| formula | space group | system | method | remark | result |
|---|---|---|---|---|---|
| KNb3O8 | Cmcm, No. 63 | Vac_Nb defect, crystallographic site 4c, frac. coords. [0, 0.76, 0.25] | r2SCAN with HSE06 band edges | - | charge-state transition level (3+/2+) referenced to the VBM 0.61 eV; charge-state transition level (3+/2+) under the CBM 3.52 eV; charge-state transition level (2+/+) referenced to the VBM 0.70 eV; charge-state transition level (2+/+) under the CBM 3.43 eV; charge-state transition level (+/0) referenced to the VBM 1.02 eV; charge-state transition level (+/0) under the CBM 3.10 eV |
| In2TiO5 | Pnma | Al on Ti's site | r2SCAN with HSE06 band edges | further charges may be stable | charge-state transition level (2+/0) referenced to the VBM 0.89 eV; charge-state transition level (2+/0) under the CBM 2.80 eV; charge-state transition level (0/−) referenced to the VBM 1.21 eV; charge-state transition level (0/−) under the CBM 2.48 eV |
| CuAu-type In0.5Ga0.5P | - | O_P defect | r2SCAN with HSE06 band edges | further charges may be stable | charge-state transition level (+/−) referenced to the VBM 1.02 eV; charge-state transition level (+/−) under the CBM 0.73 eV |
| ZnIn2Se2S2 | P1 | Zn vacancy | DD-RSH-CAM | further charges may be stable | charge-state transition level (−/2−) referenced to the VBM 1.51 eV; charge-state transition level (−/2−) under the CBM 1.11 eV |
| AgCuHgSiSe4 | I-4, No. 82 | Sr_Ag defect | DD-RSH-CAM | further charges may be stable | charge-state transition level (+/0) referenced to the VBM 1.12 eV; charge-state transition level (+/0) under the CBM 0.00 eV |
| bixbyite Y2O3 | - | As_Y defect, 8a position with (x, y, z) = (0, 0, 0) | HSE06 | - | charge-state transition level (2+/0) referenced to the VBM 2.44 eV; charge-state transition level (2+/0) under the CBM 3.21 eV; charge-state transition level (0/2−) referenced to the VBM 4.42 eV; charge-state transition level (0/2−) under the CBM 1.24 eV |
| MgCdGe2As4 | I-4 | Li on Mg's site | r2SCAN+rVV10 with HSE06 band edges | - | charge-state transition level (0/−) referenced to the VBM 0.02 eV; charge-state transition level (0/−) under the CBM 1.09 eV |
| AgAlSeS | Cc, No. 9 | N_S defect | DD-RSH-CAM | further charges may be stable | charge-state transition level (0/−) referenced to the VBM 0.87 eV; charge-state transition level (0/−) under the CBM 2.46 eV |
| Cu2ScGaO4 | P-3m1, No. 164 | Si_Ga defect | HSE06 | - | charge-state transition level (+/0) referenced to the VBM 2.46 eV; charge-state transition level (+/0) under the CBM 0.06 eV |
| Se2S | C2, No. 5 | Cl_S defect | r2SCAN+rVV10 with HSE06 band edges | - | charge-state transition level (+/0) referenced to the VBM 0.50 eV; charge-state transition level (+/0) under the CBM 1.54 eV; charge-state transition level (0/−) referenced to the VBM 1.18 eV; charge-state transition level (0/−) under the CBM 0.87 eV |
| half-Heusler TaRuSb | - | N_Sb defect | r2SCAN with HSE06 band edges | further charges may be stable | charge-state transition level (4+/+) referenced to the VBM 0.21 eV; charge-state transition level (4+/+) under the CBM 1.08 eV; charge-state transition level (+/0) referenced to the VBM 0.29 eV; charge-state transition level (+/0) under the CBM 1.00 eV; charge-state transition level (0/−) referenced to the VBM 0.32 eV; charge-state transition level (0/−) under the CBM 0.98 eV |
| Rb3Ac2BiS6 | C2/m, No. 12 | Sn_Bi defect | DD-RSH-CAM | - | charge-state transition level (+/−) referenced to the VBM 1.99 eV; charge-state transition level (+/−) under the CBM 2.35 eV |